Simulation summary

GGA-PBE run on YRu3B2 (space group P6/mmm) finished: electronic density of states near the Fermi level (within about 0.4 eV) = 0.667 states/eV per atom
GGA-PBEsol run on MnP-type PtSi, Zn atom occupying a Pt lattice site (ZnPt), dopant: Zn, 25% finished: electronic density of states near the Fermi level (within about 0.4 eV) = 0.299 states/eV per atom